Computed values

r²SCAN run on Cu2Al (I4/mmm) finished: density of states within about 0.2 eV of the Fermi energy = 0.219 states/eV per atom, average band velocity magnitude at EF = 10.96 10⁵ m/s, G_Hill = 49.43 GPa, Young's modulus (Voigt–Reuss–Hill average) = 133.3 GPa, elastic stiffness coefficient c11 = 164.4 GPa, elastic stiffness coefficient c12 = 153.6 GPa
GGA-PBEsol run on Mg2AgGaTe3Se (Cm) finished: G_Hill = 14.23 GPa, Young's modulus (Voigt–Reuss–Hill average) = 38.52 GPa, Poisson's ratio from the Hill-averaged bulk and shear moduli = 0.354, longitudinal wave velocity of the polycrystalline aggregate = 3.626 km s⁻¹, polycrystalline transverse sound velocity = 1.725 km s⁻¹
r²SCAN run on HfPd2In (P4/mmm) finished: ρ = 11.60 g/cm³, mean nearest-neighbour distance = 2.831 Å, length of lattice vector a = 3.367 Å, c = 6.391 Å, average Hf-site bond length (14 nearest neighbors) = 3.014 Å
MACE-MPA-0 (machine-learned potential) run on BaIr (Pnma) finished: relative total energy (R-3m phase taken as zero) = 42.40 meV/atom
SOGGA run on ordered Hg0.75Zn0.25Se (Amm2) finished: mean atomic volume = 26.9 Å³ per atom
LDA run on TeOI2 (P21/c), at 1 GPa finished: computed band-gap energy = 0.70 eV
MN12-L run on CuGaSeTe (R3m) (remark: doubtful) finished: average band velocity magnitude at EF = 3.779 10⁵ m/s
PET-MAD-S 1.6 (machine-learned potential) run on Pd2CuSn4 (R-3m), +1% isotropic strain within the (11-20) plane finished: E_strain = 1.135 meV/atom, direction-averaged in-plane stress σip (positive for tension) = 0.856 GPa